Simulation summary

Within DFT (r2SCAN), the neutral Al_Ta defect in cubic TaAl₇ (space group Fm3̄m, cubic) (aluminum-rich, 64 atoms/cell) (remark: doubtful) is found to have a formation energy of -0.47 eV.
Within TM, the neutral V_Hf defect in tetragonal HfZrZn₂ (space group P4/mmm, tetragonal) (vs. pure elements, 32 atoms/cell) (remark: doubtful: it includes the strain energy of another functional's geometry) is found to have a formation energy of 2.71 eV.